1. strontium lanthanum titanium oxide (Sr2La3Ti2O10) (Pm): r2SCAN+U average QTAIM charge of Sr 1.59 e, average QTAIM charge of La 2.10 e, average QTAIM charge of Ti 2.19 e, average QTAIM charge of O -1.39 e
2. Ce-Pd-In compound CePd3In2 (Pnma): r2SCAN average QTAIM charge of Ce 1.52 e, average QTAIM charge of Pd -0.74 e, average QTAIM charge of In 0.36 e
3. BCCl3La3 (P-1): r2SCAN average QTAIM charge of La 1.56 e, average QTAIM charge of B 0.02 e, average QTAIM charge of C -2.25 e, average QTAIM charge of Cl -0.81 e
4. FeB-type LaSi (Pnma): r2SCAN average QTAIM charge of La 1.21 e, average QTAIM charge of Si -1.21 e
5. Ca-La-Y compound CaLaY (I4mm): r2SCAN average QTAIM charge of Ca 0.91 e, average QTAIM charge of La -0.38 e, average QTAIM charge of Y -0.40 e
6. potassium cerium silver sulfide (K4Ce3AgS8) (R-3m): r2SCAN+rVV10 average QTAIM charge of K 0.80 e, average QTAIM charge of Ag 0.50 e, average QTAIM charge of Ce 1.96 e, average QTAIM charge of S -1.20 e
7. Y-Mn-Ni compound YMn3Ni2 (Amm2): r2SCAN average QTAIM charge of Y 1.68 e, average QTAIM charge of Mn 0.05 e, average QTAIM charge of Ni -0.91 e
8. NaNiUS4 (P21/m): r2SCAN average QTAIM charge of Na 0.89 e, average QTAIM charge of Ni 0.60 e, average QTAIM charge of U 2.12 e, average QTAIM charge of S -0.90 e
9. thallium protactinium plutonium telluride (Tl3Pa2PuTe6) (C2/m): r2SCAN+rVV10 average QTAIM charge of Tl 0.48 e, average QTAIM charge of Pa 1.74 e, average QTAIM charge of Pu 1.41 e, average QTAIM charge of Te -1.06 e
10. spinel Cr2FeS4: r2SCAN average QTAIM charge of Fe 1.11 e, average QTAIM charge of Cr 1.41 e, average QTAIM charge of S -0.98 e
11. C30H44P2PtS2 (P-1): r2SCAN+rVV10 average QTAIM charge of C -0.17 e, average QTAIM charge of H 0.02 e
12. rubidium cobalt oxide (Rb3CoO2) (Pnma): r2SCAN average QTAIM charge of Rb 0.78 e, average QTAIM charge of Co 0.32 e, average QTAIM charge of O -1.33 e
13. Sr-Fe-In compound SrFe2In3 (Cmcm): r2SCAN average QTAIM charge of Sr 1.36 e, average QTAIM charge of Fe -0.06 e, average QTAIM charge of In -0.41 e
14. Nb-V-Pd compound Nb2VPd9 (P4/mmm): r2SCAN average QTAIM charge of Nb 1.49 e, average QTAIM charge of V 1.17 e, average QTAIM charge of Pd -0.46 e
15. rubidium protactinium plutonium selenide (Rb3PaPu2Se6) (C2/m): r2SCAN+rVV10 average QTAIM charge of Rb 0.79 e, average QTAIM charge of Pa 2.08 e, average QTAIM charge of Pu 1.63 e, average QTAIM charge of Se -1.28 e
16. cerium gallium bromide (CeGaBr) (P-3m1): r2SCAN+rVV10 average QTAIM charge of Ce 1.57 e, average QTAIM charge of Ga -0.85 e, average QTAIM charge of Br -0.72 e
17. Ag9F14O2 (P1): r2SCAN+rVV10 average QTAIM charge of Ag 1.21 e, average QTAIM charge of O -0.80 e, average QTAIM charge of F -0.66 e
18. lanthanum gallium germanide (La5GaGe2) (I4/mcm): r2SCAN average QTAIM charge of La 1.04 e, average QTAIM charge of Ga -1.92 e, average QTAIM charge of Ge -1.64 e
19. magnesium boride (Mg2B) (R-3m): r2SCAN average QTAIM charge of Mg 0.55 e
20. Fe-Co-Ni compound FeCoNi6 (P4/mmm): r2SCAN average QTAIM charge of Fe 0.52 e, average QTAIM charge of Co 0.25 e, average QTAIM charge of Ni -0.13 e
21. yttrium manganese telluride (Y5Mn2Te2) (Cmcm): r2SCAN+rVV10 average QTAIM charge of Y 1.31 e, average QTAIM charge of Mn -1.62 e, average QTAIM charge of Te -1.65 e
22. C18H16FeNO3Re (P-1): r2SCAN+rVV10 average QTAIM charge of H 0.06 e, average QTAIM charge of C -0.03 e
23. C18H8Ag3N3O3 (C2/c): r2SCAN+rVV10 average QTAIM charge of H 0.07 e
24. Ni2Pd6Au (C2/m): r2SCAN average QTAIM charge of Ni 0.38 e, average QTAIM charge of Pd -0.09 e, average QTAIM charge of Au -0.19 e
25. lithium silver neptunium selenide (Li2AgNpSe4) (P2/m): r2SCAN average QTAIM charge of Li 0.90 e, average QTAIM charge of Ag 0.44 e, average QTAIM charge of Np 1.89 e, average QTAIM charge of Se -1.03 e
26. CsEu2F7 (C2/m): r2SCAN average QTAIM charge of Cs 0.94 e, average QTAIM charge of Eu 2.32 e, average QTAIM charge of F -0.80 e
27. Mn-Co-Pt compound Mn2CoPt9 (P4/mmm): r2SCAN average QTAIM charge of Mn 1.13 e, average QTAIM charge of Co 0.80 e, average QTAIM charge of Pt -0.34 e
28. Sc3Ir (Cmcm): r2SCAN average QTAIM charge of Sc 1.07 e
29. C10H4F2 (P21/c): r2SCAN+rVV10 average QTAIM charge of H 0.15 e
30. cesium cobalt chromium selenide (Cs2CoCrSe4) (Fddd): r2SCAN+rVV10 average QTAIM charge of Cs 0.81 e, average QTAIM charge of Co 0.69 e, average QTAIM charge of Cr 1.15 e, average QTAIM charge of Se -0.86 e
31. K6OCl3 (R-3c): r2SCAN+rVV10 average QTAIM charge of K 0.78 e, average QTAIM charge of O -1.51 e, average QTAIM charge of Cl -0.89 e
32. La-Co-Zn compound La2CoZn16 (R3m): r2SCAN average QTAIM charge of La 1.40 e, average QTAIM charge of Co -0.12 e, average QTAIM charge of Zn -0.17 e